Calculated properties

When Bi substituting for Sn (site 2 of 2) in Li2Sn5 in P4/mbm (5% Bi) is calculated with r2SCAN meta-GGA, the a-axis lattice constant is 10.26 angstrom, the lattice parameter c is 3.147 angstrom, the doped-site bond distance d_avg, averaged over the 10 nearest neighbours is 3.111 angstrom and the relative change in mean atomic volume is 1.118 %.